Computed values

Compound	Space group	System	Theory	Remark	Result
InAlGa2O6	R3	+3% uniaxial strain along [1-100]	PET-MAD-S 1.6+D3(BJ) (machine-learned potential)	-	volume 10.1 Å³/atom
SnSi₅Ge₆	C2, #5	(010) in-plane biaxial strain of +1%	DFT (PBEsol)	doubtful: the gap is so narrow that the bands may be inverted	mean electron effective mass 0.26 m_e